Simulation summary

crystal & functional & valence band offset ΔE_v (positive if lower in Sc2S3) [eV] & conduction band offset ΔE_c (positive if lower in Sc2S3) [eV] \\
\hline
Fd-3m Si(110) on Fddd Sc2S3(001) & r2SCAN+rVV10 with HSE06 band edges & 1.49 & 0.676 \\